Calculated properties

When copper substituting for tantalum in B-tantalum pentoxide is calculated with r2SCAN with HSE06 band edges (remark: a further charge may be stable; this method missed its lab check), the highest stable charge is 3 e.

When the reaction CH3CH* → CH3* + CH* on Si/Ti-terminated C54-TiSi2(131) (axes a < b < c) is calculated with rev-vdW-DF2 (remark: not checked against measurements), the reaction energy (each species adsorbed separately) is 0.15 eV.

When diffusion of the interstitial N along the (112)[1-10] symmetric tilt grain boundary in C11b WSi2 is calculated with r2SCAN (remark: not checked against measurements), the migration barrier (along [1-10]) is 0.93 eV, the migration barrier (along [11-1]) is 1.16 eV, the migration barrier in the easiest direction minus the bulk's is 0.05 eV and the migration barrier in the easiest direction minus the bulk's, plus the segregation energy is -1.43 eV.

When zinc substituting for hafnium in hafnon (hafnium silicate) (net spin 0 μB at charge 0 and 1 μB at charge -1, in a metastable form at charge -1) is calculated with r2SCAN (remark: the spin is unsure; one charge is never the lowest (negative U); less sure for a partly filled level; from an extrapolated curve; such values missed their lab check), the relaxation energy (charge 0, from the geometry of charge -1) is 0.48 eV.

When the reaction Si-O + HBr → Si-Br + H-O of one molecule with one Si-O bond in amorphous Si42C10O64 cell representing H-free SiOC with 9 at.% C (at one 1.68 Å bond picked for a low transition state, with the attacked Si bonded to 3 O and 1 C, and the leaving O to 2 Si at an angle of 125° to the bond) is calculated with transition-state theory on r2SCAN+rVV10 (remark: not checked against measurements; the glass is a bond-switching model; may be several orders of magnitude too high; no tunnelling or back reaction), the log10 of the rate constant in s⁻¹ (once the molecule is beside the bond, 25 °C) is 0.9 and the log10 of the rate per bond in s⁻¹ (in equilibrium with the gas at 1 bar, 25 °C) is 0.9.

We ran LAK on r2SCAN geometries on an O atom (bonded to 3 Ga; 3.44 Å from the defect) at an O vacancy (charge +2; the missing O was bonded to 2 Ga and 1 Zn; nearest metals Ga at 1.8 Å, Zn at 2.4 Å, Ga at 2.5 Å, Ga at 3.2 Å and Ga at 3.5 Å) in a-GaZnO (Ga:Zn = 5:1) (remark: such values missed their lab check; a learned potential made the glass) and found that its quadrupole coupling C_Q of ¹⁷O is 4.39 MHz.

When tellurium substituting for carbon in 3C-silicon carbide (charge +1, 1 unpaired electron) is calculated with HSE06 (partly with r2SCAN force constants) + T-matrix (remark: not checked against measurements; the defect's scattering is probably a little low; a charged defect's resonance can depend on the cell's size; leaves out scattering by the defect's spin or reorientation), the lowest resonant phonon-scattering frequency (sharp or broad, from the scattering phase shifts) is 4.0 THz.

When an O atom (neighbours Ga at 1.87 Å (which has 4 O), Zn at 2.00 Å (4 O), Zn at 2.07 Å (4 O), Zn at 2.15 Å (4 O); 3.15 Å from the defect) at an O vacancy (charge +2; the missing O was bonded to 1 In, 1 Ga and 2 Zn; nearest metals Zn at 2.6 Å, In at 2.6 Å, Ga at 2.7 Å, Zn at 2.8 Å and Ga at 3.2 Å) in non-crystalline In–Ga–Zn oxide with [In]:[Ga]:[Zn] = 1:1:4 is calculated with HSE06 ΔSCF on r2SCAN geometries (remark: not checked against measurements; a learned potential made the glass; without the cell's charged background, about 0.2 eV higher per unit of positive charge), the core-level O 1s binding-energy shift (relative to its element's mean in the defect-free film) is 0.74 eV.

When bare Ag(100) following oxygen adsorption, 0.8 × 10¹⁴ cm⁻² O added (1.33 nm² cell) is calculated with r2SCAN+rVV10 (remark: this method missed its lab check on level shifts), the work function is 4.43 eV and the change in work function from the unmodified surface is 0.16 eV.

We ran rev-vdW-DF2//r2SCAN+rVV10 on hydroxylated α-Al2O3(1-102), with 4.1 terminal OH and 4.1 bridging OH per nm², after replacing 5.8 OH per nm² by Cl (1.22 nm² cell) (remark: a rebuilt layer, which a real surface needn't reach; the starting surface has a lower form) and found that its shift of the vacuum level from the unmodified surface (against the potential deep in the slab) is 1.54 eV.

When one impact of a neutral 75 eV Ar atom on clean Cu(111) surface (incident along the normal, aimed at a point 0.1 Å from the highest Cu atom, on a line that passes 0.10 Å from Cu at the top and 1.36 Å from Cu 2.1 Å below the top, slab at 0 K) is calculated with PBEsol on r2SCAN geometries (remark: not checked against measurements; the pseudopotentials make the closest collision's repulsion too high; one trajectory, not a mean), the lasting energy change (of the relaxed slab and whatever left it, at rest, over the untouched slab and the free projectile) is 1.96 eV.

When chlorine at an interstitial site in wurtzite gallium nitride (charge +1) is calculated with r2SCAN, the distance from Cl to N (the nearest N) is 1.68 Å, the stretching force constant between Cl and N (the nearest N) is 20.5 eV/Å², the distance from Cl to Ga (the nearest Ga) is 2.19 Å, the stretching force constant between Cl and Ga (the nearest Ga) is 10.6 eV/Å², the distance from Cl to Ga (the 2nd nearest Ga) is 2.33 Å and the stretching force constant between Cl and Ga (the 2nd nearest Ga) is 6.3 eV/Å².